| Crystal | Symmetry | System | Method | Remark | Result | lab value |
|---|---|---|---|---|---|---|
| Ce2Ni2Sn | Immm | - | DFT-PBEsol | - | computed energy band gap 0.00 eV | - |
| ZrNbCGe | P-3m1 | (11-20) surface plane, 4.9 Å thin film | DFT-r2SCAN | - | D(E) averaged from about 0.2 eV below to about 0.2 eV above EF 0.699 states/eV per atom | - |
| La2YGa3N6 | C2 | - | PET-OMAD-S (machine-learned potential) | - | volume 14.5 Å3/atom | - |
| ilmenite nickel titanium trioxide | R-3 | - | DFT-HSE06 | not the ground state | computed largest eigenvalue gap in the neighborhood of the Fermi level 4.075 eV; computed energy gap between occupied and unoccupied states 4.075 eV; maximum spin magnetic moment on a single atom 1.740 μB | ordered moment = 2.25 μB (ilmenite, for Ni) |
| NaGaO2 | Pna21 | (010) surface, 10.8 Å film | DFT-HSE06 | - | computed Eg (direct) 4.034 eV | - |
| SrAl2P2 | P63/mmc | Si on the Al site, site fraction 1/12 | DFT-r2SCAN | doubtful | cell spin magnetic moment 0.251 μB; maximum spin magnetic moment on a single atom 0.023 μB | - |
| CsNaMgO2 | C2/c | (110) surface plane, 10.0 Å thin film | SCAN+rVV10 | - | conduction band minimum below the vacuum level 0.54 eV | - |
| ZnHfN2 | P3m1 | Si on the N site (6-fold site), site fraction 1/18 | DFT-r2SCAN | - | lattice parameter along the a axis 3.292 Å; cell parameter along the c axis 5.285 Å; average distance from the impurity site to the 6 nearest atoms 2.489 Å; ΔV_atom/V_atom 2.924 % | - |
| MgHf4Zr5 | P4/mmm | - | DFT-PBEsol | - | D(E) averaged from about 0.4 eV below to about 0.4 eV above EF 1.229 states/eV per atom | - |
| IrAl3 | P63/mmc | Pt on the Ir site, x_Pt = 12.5% | rMS-RPBEl | - | D(E) averaged from about 0.4 eV below to about 0.4 eV above EF 0.245 states/eV per atom | - |
| Ag3PSe4 | Pmn21 | Cr substituting for Ag (site 2 of 2), 1 in 12 | DFT-PBEsol | - | substitutional energy 0.74 eV | - |
| zinc-blende ZnPo | - | neutral vacant Po site, in the zinc-rich limit, using a cell of 32 atoms | DFT-r2SCAN | doubtful | formation enthalpy 2.55 eV | - |
| SrCa3Pt2Pd | R3m | - | PET-OMat-S (machine-learned potential) | - | B0 48 GPa | - |
| Ti3Cu4Si2 | P-62m | (10-10) surface plane, 15.7 Å thin film | DFT-r2SCAN | - | γ_surf 2.35 J/m^2 | - |
| ZnSnAsSb | I212121 | - | DFT-r2SCAN | - | volume 28.4 Å3/atom | - |
| Zr2Pd3PtSi4 | C222 | - | DFT (LDA) | doubtful: it includes the strain energy of another functional's geometry | energy relative to the composition-weighted average of ZrPt2Si2 and ZrPd2Si2 in their I4/mmm forms -7.353 meV atom⁻¹ | - |
| K2CdPbO4 | P2/m | - | BLYP | doubtful: it includes the strain energy of another functional's geometry | E_form -1.22 eV per atom | - |
| Sc4In3N7 | Imm2 | neutral H in an interstitial position, supercell of 28 atoms | DFT (LDA) | doubtful | cell spin magnetic moment 0.001 μB; maximum spin magnetic moment on a single atom 0.000 μB | - |
| SnSi3C | Cm | neutral vacant Si site (site 4 of 6), supercell of 30 atoms | DFT-PBEsol | doubtful: this method may have relaxed the cell to another structure than the given one | D(E) averaged from about 0.4 eV below to about 0.4 eV above EF 0.161 states/eV per atom | - |
| TiNb4WC4 | P-1 | - | r²SCAN+SOC | - | D(E) averaged from about 0.4 eV below to about 0.4 eV above EF 0.390 states/eV per atom | - |
| Nb4Mo2SiGe3 | Amm2 | - | DFT-r2SCAN | - | D(E) averaged from about 0.4 eV below to about 0.4 eV above EF 0.598 states/eV per atom; modulus of rigidity (Hill average) 110.2 GPa; Hill Young's modulus EH 279.6 GPa; energy relative to the composition-weighted average of Nb2MoSi2 and Nb2MoGe2 in their P4/mbm forms 0.295 meV atom⁻¹; Poisson's ratio from the Hill-averaged bulk and shear moduli 0.269; polycrystalline longitudinal sound velocity 6.437 km s⁻¹ | - |
| BaPdZnAl | R3m | - | DFT-PBEsol | - | Debye temperature from elastic wave velocities 213.3 K | - |
| Ba2ThAg2Se5 | C2/m | (010) surface plane, 8.7 Å thin film | DFT-r2SCAN | - | conduction band minimum below the vacuum level 3.11 eV | - |
| YSc2Al | P4mm | - | HSE03 | - | D(E) averaged from about 0.4 eV below to about 0.4 eV above EF 0.998 states/eV per atom | - |
| KAs2 | C2/m | (010) surface plane, 10.9 Å thin film | DFT-PBEsol | - | computed Eg (direct) 0.184 eV | - |
| Cs2VCl4Br2 | I4/mmm | - | r²SCAN+D3(BJ) | doubtful: the run may have ended in a false, metastable or unconverged electronic or spin state | D(E) averaged from about 0.4 eV below to about 0.4 eV above EF 0.333 states/eV per atom; electron spin polarization in an energy window around EF 98.67 %; maximum spin magnetic moment on a single atom 1.080 μB | - |
| ZrNbNiP | P21/m | (010) surface, 5.3 Å film | HISS | - | D(E) averaged from about 0.2 eV below to about 0.2 eV above EF 0.534 states/eV per atom | - |
| BaPd5Ga2 | Immm | (010) surface, 10.6 Å film | DFT-r2SCAN | - | work function Φ 3.77 eV | - |
| La2Zn2AsSbO2 | P4mm | In on the Zn site, site fraction 1/8 | r²SCAN+rVV10+SOC | doubtful: it includes the strain energy of another functional's geometry | substitutional energy 1.15 eV | - |
| Ni6Sb | P4/mmm | - | PBEsol+DMFT | - | maximum dynamically screened moment of a d shell in the paramagnetic state 0.332 μB; max. d-shell μ_inst 1.035 μB | - |
| Cd6S5Te | C2 | (100) surface plane, 18.9 Å thin film | DFT-r2SCAN | - | nearest-neighbor distance averaged over all atoms 2.542 Å; height difference between the highest and lowest nuclei in the film 17.27 Å; smallest interatomic separation 2.463 Å | - |
| LaSnSe | P4/nmm | neutral antisite Se on the Sn sublattice, supercell of 24 atoms | DFT-r2SCAN | - | mean radial displacement of the defect's first coordination shell (positive outward) 0.049 Å; largest atomic shift in the host crystal 0.097 Å | - |